{"formula": "amorphous In-Ga-Zn oxide (In:Ga:Zn = 5:1:6)", "case": "O atom (bonded to 2 In and 3 Zn; 3.85 Å from the defect) at interstitial H (charge +1; as a hydroxyl; nearest metals Ga at 2.6 Å, In at 2.7 Å, In at 2.8 Å, In at 2.9 Å and Zn at 3.3 Å)", "xc": "LAK on r²SCAN geometries", "remark": "such values missed their lab check; a learned potential made the glass", "¹⁷O quadrupole coupling C_Q (eQV_zz/h) [MHz]": 2.63}
{"formula": "In-Zn-O in the amorphous phase (In:Zn at. ratio 1:2)", "case": "O atom (bonded to 1 In and 3 Zn; 2.61 Å from the defect) at interstitial H (charge +1; as a hydroxyl; nearest metals Zn at 2.4 Å, Zn at 2.5 Å, In at 2.7 Å, In at 2.7 Å and Zn at 3.0 Å)", "xc": "HSE06 on r²SCAN geometries", "remark": "such values missed their lab check; a learned potential made the glass", "¹⁷O quadrupole coupling C_Q (eQV_zz/h) [MHz]": 3.46}
{"formula": "Ga-Zn-O in the amorphous phase (Ga:Zn at. ratio 1:1)", "case": "O atom (bonded to 1 Ga and 2 Zn; 2.93 Å from the defect) at an O vacancy holding one H (charge -1; as H on metal; the missing O was bonded to 2 Ga and 1 Zn; nearest metals Zn at 1.7 Å, Ga at 1.9 Å, Zn at 2.5 Å, Zn at 3.0 Å and Ga at 3.1 Å)", "xc": "DFT (r2SCAN)", "remark": "such values missed their lab check; a learned potential made the glass; metals trap two of the electrons; includes a lasting rearrangement of the glass; the sign means little, as η is near 1", "¹⁷O quadrupole coupling C_Q (eQV_zz/h) [MHz]": 4.34, "asymmetry parameter of the nuclear quadrupole interaction": 0.94}
{"formula": "In-Ga-O in the amorphous phase (In:Ga at. ratio 1:5)", "case": "O atom (bonded to 1 In and 2 Ga at 1.82 to 2.39 Å), pristine, quenched model 5", "xc": "HSE06 on r²SCAN geometries", "remark": "such values missed their lab check; a learned potential made the glass", "¹⁷O quadrupole coupling C_Q (eQV_zz/h) [MHz]": 5.28}
{"formula": "amorphous indium gallium zinc oxide with an atomic ratio of In:Ga:Zn = 2:1:1", "case": "O atom (bonded to 3 In and 1 Ga; 3.16 Å from the defect) at interstitial H (charge -1; as H on metal; nearest metals In at 1.8 Å, In at 1.9 Å, Zn at 2.7 Å, Zn at 3.0 Å and In at 3.2 Å)", "xc": "LAK on r²SCAN geometries", "remark": "such values missed their lab check; a learned potential made the glass; usually not the lowest form at this charge", "¹⁷O quadrupole coupling C_Q (eQV_zz/h) [MHz]": 3.89}
{"formula": "amorphous In-Ga-Zn oxide (In:Ga:Zn = 4:1:1)", "case": "O atom (bonded to 2 Ga and 2 Zn; 3.54 Å from the defect) at interstitial H (charge +1; as a hydroxyl; nearest metals Zn at 2.3 Å, Ga at 2.5 Å, In at 2.6 Å, In at 3.4 Å and In at 3.4 Å)", "xc": "DFT (r2SCAN)", "remark": "such values missed their lab check; a learned potential made the glass; includes a lasting rearrangement of the glass", "¹⁷O quadrupole coupling C_Q (eQV_zz/h) [MHz]": -3.86, "asymmetry parameter of the nuclear quadrupole interaction": 0.69}
{"formula": "amorphous indium gallium zinc oxide with an atomic ratio of In:Ga:Zn = 1:1:2", "case": "O atom (neighbours Ga at 1.85 Å (which has 4 O), Zn at 1.99 Å (3 O), Zn at 2.07 Å (3 O), Zn at 2.10 Å (4 O); 2.45 Å from the defect) at an O vacancy (charge 0; the missing O was bonded to 1 Ga and 3 Zn; nearest metals Ga at 1.4 Å, Zn at 1.7 Å, Zn at 1.7 Å, Zn at 2.3 Å and Zn at 3.3 Å)", "xc": "HSE06 on r²SCAN geometries", "remark": "such values missed their lab check; a learned potential made the glass", "¹⁷O quadrupole coupling C_Q (eQV_zz/h) [MHz]": -2.18, "asymmetry parameter of the nuclear quadrupole interaction": 0.24}
{"formula": "amorphous InGaZnO4 of low density (5.24 g/cm³)", "case": "O atom (bonded to 1 In, 1 Ga and 1 Zn; 3.42 Å from the defect) at an O vacancy with one H 2.6 Å away (charge -1; as H on metal; the missing O was bonded to 2 In and 2 Zn; the metals nearest to the vacant site are In at 1.6 Å, In at 2.0 Å, Zn at 2.2 Å, Zn at 2.3 Å and Ga at 3.4 Å)", "xc": "DFT (r2SCAN)", "remark": "such values missed their lab check; a learned potential made the glass; metals trap two of the electrons, and in HSE06 such forms are almost never as stable as charge +1", "¹⁷O quadrupole coupling C_Q (eQV_zz/h) [MHz]": -3.53, "asymmetry parameter of the nuclear quadrupole interaction": 0.79}
{"formula": "amorphous indium gallium zinc oxide with an atomic ratio of In:Ga:Zn = 1:3:2", "case": "O atom (bonded to 1 In and 2 Ga; 2.89 Å from the defect) at an O vacancy with one H 3.8 Å away (charge -1; as H on metal; the missing O was bonded to 3 Ga; the metals nearest to the vacant site are Ga at 1.4 Å, In at 2.1 Å, Zn at 2.4 Å, Ga at 3.3 Å and Ga at 3.4 Å)", "xc": "HSE06 on r²SCAN geometries", "remark": "such values missed their lab check; a learned potential made the glass; metals trap two of the electrons, and in HSE06 such forms are almost never as stable as charge +1", "¹⁷O quadrupole coupling C_Q (eQV_zz/h) [MHz]": -5.70}
{"formula": "amorphous In-Ga-Zn oxide (In:Ga:Zn = 3:2:1)", "case": "O atom (bonded to 4 In; 2.53 Å from the defect) at an O vacancy holding one H (charge -1; as H on metal; the missing O was bonded to 4 In; nearest metals In at 1.9 Å, In at 2.1 Å, In at 2.4 Å, In at 2.9 Å and Ga at 3.5 Å)", "xc": "DFT (r2SCAN)", "remark": "such values missed their lab check; a learned potential made the glass; it may ionize in a larger cell; metals trap two of the electrons, and in HSE06 such forms are almost never as stable as charge +1", "¹⁷O quadrupole coupling C_Q (eQV_zz/h) [MHz]": 2.52, "asymmetry parameter of the nuclear quadrupole interaction": 0.78}
{"formula": "Ga2O3 in the amorphous state", "case": "O atom (bonded to 3 Ga; to 2 Ga without the defect; 2.08 Å from the defect) at interstitial H (charge -1; as H on metal; nearest metals Ga at 1.5 Å, Ga at 2.5 Å, Ga at 2.8 Å, Ga at 3.2 Å and Ga at 3.4 Å)", "xc": "LAK on r²SCAN geometries", "remark": "such values missed their lab check; a learned potential made the glass; usually not the lowest form at this charge", "¹⁷O quadrupole coupling C_Q (eQV_zz/h) [MHz]": 5.61}
{"formula": "amorphous indium gallium zinc oxide with an atomic ratio of In:Ga:Zn = 1:4:1", "case": "O atom (bonded to 3 In; 2.38 Å from the defect) at interstitial H (charge -1; as a hydroxyl; nearest metals Ga at 2.4 Å, In at 2.7 Å, Ga at 3.0 Å, Ga at 3.3 Å and Ga at 3.4 Å)", "xc": "LAK on r²SCAN geometries", "remark": "such values missed their lab check; a learned potential made the glass; metals trap two of the electrons, and in HSE06 such forms are almost never as stable as charge +1; includes a lasting rearrangement of the glass", "¹⁷O quadrupole coupling C_Q (eQV_zz/h) [MHz]": 4.56}